First-principles data

Task: estimate the r2SCAN molecular dynamics result for one impact of a neutral 50 eV Ar atom on hydroxylated monoclinic HfO2(-111), with 2.3 terminal OH, 2.3 bridging OH and 2.3 H2O per nm² (incident along the normal, on a line that passes 1.16 Å from H 0.2 Å above the top and 1.18 Å from O 0.3 Å below the top, slab at 0 K, depths below the host's highest atom, negative above it) (remark: one trajectory, not a mean).
Answer: distance from the projectile to its nearest atom (at 0.8 fs) 2.96 Å, distance from the projectile to its nearest atom (at 5 fs) 2.38 Å, distance from the projectile to its nearest atom (at 9.2 fs) 1.87 Å, distance from the projectile to its nearest atom (at 13.4 fs) 1.63 Å, distance from the projectile to its nearest atom (at 17.8 fs) 1.68 Å and distance from the projectile to its nearest atom (at 22.7 fs) 1.99 Å

Task: estimate the r2SCAN molecular dynamics result for one impact of a neutral 25 eV Ar atom on β-Si3N4(0001) with 6.0 NH2 and 6.0 NH per nm², after adding 5.3 HCl per nm² (incident along the normal, aimed at a point 0.1 Å from the highest Si atom, on a line that passes 1.22 Å from H 4.1 Å above the top and 0.33 Å from H 3.1 Å above the top, slab at 0 K, depths below the host's highest atom, negative above it) (remark: one trajectory, not a mean).
Answer: distance from the projectile to its nearest atom (at 35.6 fs) 2.10 Å, distance from the projectile to its nearest atom (at 45.7 fs) 2.16 Å, distance from the projectile to its nearest atom (at 82.1 fs) 2.04 Å, distance from the projectile to its nearest atom (at 158.3 fs) 2.14 Å, distance from the projectile to its nearest atom (at 228.5 fs) 1.76 Å and distance from the projectile to its nearest atom (at 271.9 fs) 3.11 Å